Computed values

Compound & Space group & Case & Theory & Remark & Result \\
\hline
Cs4Hg2TeS3 & Pm & - & PBEsol & doubtful & harmonic average of the effective mass of holes over crystal directions 1.254 m_e \\
GeSb2STe3 & R3m, rhombohedral & - & LDA (VWN) & doubtful: the gap is so narrow that the bands may be inverted & harmonic average of the effective mass of holes over crystal directions 0.092 m_e \\
Hf3S4Se2 & Cm & sheet, 1 layer & PBE & - & harmonic average of the effective mass of holes over crystal directions 0.201 m_e \\
Cs2PbCdBr5Cl & Pmmm, orthorhombic & - & r2SCAN & - & harmonic average of the effective mass of holes over crystal directions 0.214 m_e \\
α-Li3N & - & - & WC & - & harmonic average of the effective mass of holes over crystal directions 1.353 m_e \\
Y3In3Al2N8 & Cm, monoclinic & - & LDA & doubtful & harmonic average of the effective mass of holes over crystal directions 0.736 m_e \\
SrCaZr2Nb4O16 & C2 & - & LDA & doubtful & harmonic average of the effective mass of holes over crystal directions 1.864 m_e \\
ordered Ga0.8Al0.2P0.4As0.6 & R3m, rhombohedral & - & PBEsol & - & harmonic average of the effective mass of holes over crystal directions 0.158 m_e \\
InGaSSe & R3m & - & PBE+D3(BJ) & - & harmonic average of the effective mass of holes over crystal directions 0.221 m_e \\
Mg2GeSiN4 & Pc & - & GLLB-SC & - & harmonic average of the effective mass of holes over crystal directions 2.054 m_e \\
W4S3O5 & Cm, monoclinic & two-dimensional (2D) nanosheet, 1L & r2SCAN+rVV10 & - & harmonic average of the effective mass of holes over crystal directions 1.141 m_e \\
ordered In0.5Ga0.5Se & P63mc, hexagonal & two-dimensional (2D) nanosheet, N = 4 layers & PBE+D3(BJ) & doubtful & harmonic average of the effective mass of holes over crystal directions 1.452 m_e \\
InSc2GaO6 & R3 & - & PBE & doubtful & harmonic average of the effective mass of holes over crystal directions 2.155 m_e \\
Sc3In2N5 & I4/mmm & - & LDA & - & harmonic average of the effective mass of holes over crystal directions 0.514 m_e \\
BaSnF4 & P4/nmm, tetragonal & two-dimensional (2D) nanosheet, N = 2 layers & PBE+D3(BJ) & - & harmonic average of the effective mass of holes over crystal directions 1.770 m_e \\
ordered In0.4Ga0.2Al0.4As & R3m, rhombohedral & - & r2SCAN & - & harmonic average of the effective mass of holes over crystal directions 0.168 m_e \\
ordered CuCl0.5Br0.5 & Pmc21, orthorhombic & - & PBEsol & - & harmonic average of the effective mass of holes over crystal directions 0.598 m_e; polycrystalline shear modulus in the Voigt-Reuss-Hill approximation 11.86 GPa; Hill Young's modulus EH 33.31 GPa \\
β-GaSe & P63/mmc & sheet, 2 layers & LDA & - & harmonic average of the effective mass of holes over crystal directions 2.026 m_e \\
NaInS2 & R-3m, rhombohedral & - & r2SCAN & doubtful & harmonic average of the effective mass of holes over crystal directions 0.786 m_e \\
ordered Al0.5Ga0.5InO3 & R3, rhombohedral & - & LAK & - & harmonic average of the effective mass of holes over crystal directions 1.868 m_e \\
ordered In0.75Ga0.25Se & Pm, monoclinic & - & r2SCAN+D3(BJ) & - & harmonic average of the effective mass of holes over crystal directions 0.192 m_e \\
Al4SnSiO10 & Amm2 & - & PBEsol & doubtful & harmonic average of the effective mass of holes over crystal directions 2.323 m_e \\
Mg2ZnSi3N6 & P31m, trigonal & - & PBE & doubtful & harmonic average of the effective mass of holes over crystal directions 0.867 m_e \\
ordered Li4Si0.5Ge0.5O4 & Amm2, orthorhombic & - & PBEsol & doubtful & harmonic average of the effective mass of holes over crystal directions 2.864 m_e \\